cubic Y2O3 (Ia-3, no. 206), V_Y-Zr_Y complex, charge -1, spin 1/2, on the Y site with 6 O at a mean 2.28 Å and the Y site with 6 O at a mean 2.28 Å, about C1 symmetry, nucleus: Y with 6 O at 2.20 to 2.37 Å, 2.28 Å from the atom with the most spin by HSE (remark: this charge is never the stable one; the isotropic part lacks core polarization) -> isotropic part of the ⁸⁹Y hyperfine tensor 7.61 MHz, ⁸⁹Y uniaxial hyperfine constant (A∥ − a_iso)/2 -0.16 MHz